Simulation summary

compound & space group & case & method & result \\
\hline
cubic BaSnN$_{3}$ & Pm$\bar{3}$m & - & PET-MAD-S 1.6 (machine-learned potential) & atomic volume 15.2 A^3/atom \\
monoclinic ordered MgSn$_{0.5}$Ge$_{0.5}$N$_{2}$ & Pc & -2% uniaxial strain along [001] & DFT (PBEsol) & lattice parameter along the a axis 5.312 Å; cell length b 5.748 Å; unit-cell edge length c 8.411 Å; mass per unit volume 4.833 g cm⁻³; mean nearest-neighbor separation 1.936 Å; shortest Mg–X distance (X in the first shell) 2.037 Å \\